At the DD-RSH-CAM level, an O vacancy defect in forsterite (Mg2SiO4) (Wyckoff position 8d at (0.16, 0.53, 0.28)) (remark: further charges may be stable) shows a transition level above valence band (+2/0) of 5.13 eV and a transition level below conduction band (+2/0) of 3.98 eV. At the r2SCAN with HSE06 band edges level, a Zn interstitial in zircon-type HfSiO4 (remark: further charges may be stable) shows a transition level above valence band (+2/0) of 5.29 eV and a transition level below conduction band (+2/0) of 1.95 eV. At the r2SCAN+rVV10 with HSE06 band edges level, a Te vacancy defect in sphalerite ZnTe shows a transition level above valence band (+2/0) of 0.82 eV and a transition level below conduction band (+2/0) of 1.50 eV. At the HSE06 hybrid DFT level, interstitial H in Cu6As4S9 (P1) shows a transition level above valence band (+1/-1) of 0.34 eV and a transition level below conduction band (+1/-1) of 0.77 eV. According to HSE06 hybrid DFT, a native O interstitial in Sn7TiO16 (Immm) (remark: further charges may be stable) has a transition level above valence band (0/-2) of 3.23 eV and a transition level below conduction band (0/-2) of 0.16 eV. At the r2SCAN with HSE06 band edges level, a Ga-on-Cu antisite in GaCuTeS (Cc) (remark: further charges may be stable) shows a transition level above valence band (+2/0) of 0.96 eV and a transition level below conduction band (+2/0) of 0.67 eV. According to HSE06 hybrid DFT, Pd vacancy in Ta2Pd3Se8 (Pbam) (site 2a at 0 0 0) has a transition level above valence band (+2/+1) of 0.44 eV, a transition level below conduction band (+2/+1) of 0.80 eV, a transition level above valence band (+1/0) of 0.57 eV, a transition level below conduction band (+1/0) of 0.67 eV, a transition level above valence band (0/-1) of 0.80 eV and a transition level below conduction band (0/-1) of 0.43 eV. At the r2SCAN with HSE06 band edges level, S substituting for O in ULi4O5 (I4/m) (Wyckoff site 8h, x = 0.09, y = 0.71, z = 0) shows a transition level above valence band (+3/+2) of 0.34 eV, a transition level below conduction band (+3/+2) of 3.69 eV, a transition level above valence band (+2/+1) of 0.71 eV, a transition level below conduction band (+2/+1) of 3.32 eV, a transition level above valence band (+1/0) of 1.00 eV and a transition level below conduction band (+1/0) of 3.04 eV. At the DD-RSH-CAM level, O on P's site in Ga4As3P (P-43m) shows a transition level above valence band (+1/-1) of 1.16 eV and a transition level below conduction band (+1/-1) of 0.65 eV. At the r2SCAN+rVV10 with HSE06 band edges level, F substituting for S in PdBaS2 (Cmcm) shows a transition level above valence band (+1/0) of 0.77 eV, a transition level below conduction band (+1/0) of 0.42 eV, a transition level above valence band (0/-1) of 0.81 eV and a transition level below conduction band (0/-1) of 0.38 eV. According to r2SCAN+rVV10 with HSE06 band edges, an As-on-Cl antisite in Ca3AsCl3 (Pm-3m) has a transition level above valence band (+1/0) of 0.40 eV, a transition level below conduction band (+1/0) of 2.33 eV, a transition level above valence band (0/-1) of 0.81 eV, a transition level below conduction band (0/-1) of 1.91 eV, a transition level above valence band (-1/-2) of 1.96 eV and a transition level below conduction band (-1/-2) of 0.77 eV. According to r2SCAN meta-GGA, substitutional Te neighboring substitutional C in diamond cubic Si (Fd-3m) has a transition level above valence band (+1/0) of 0.28 eV. At the PBE0 level, a native O interstitial neighboring F substituting for O in ZrHfO4 (Pc) (ordered arrangement of the alloy atoms) (remark: the host may rearrange around F_O–O_i(+1); F_O–O_i(-1) has rearranged away from the named sites) shows a transition level above valence band (+1/-1) of 2.27 eV. At the HSE06 hybrid DFT level, a F-on-O antisite in K2AlF5·H2O (Cmcm) shows a transition level above valence band (+1/-1) of 4.99 eV and a transition level below conduction band (+1/-1) of 3.37 eV. According to PBE0, an Al vacancy defect neighboring N substituting for O in θ-Al2O3 (C2/m) (remark: N_O–v_Al(+4) may not be converged; N_O–v_Al can rearrange into a lower defect) has a transition level above valence band (+4/+3) of 0.84 eV. At the r2SCAN+rVV10 with HSE06 band edges level, Tb substituting for Ag in GaMgAgSe3 (Cm) (remark: further charges may be stable; 4f levels left out) shows a transition level above valence band (+2/0) of 1.06 eV and a transition level below conduction band (+2/0) of 0.24 eV.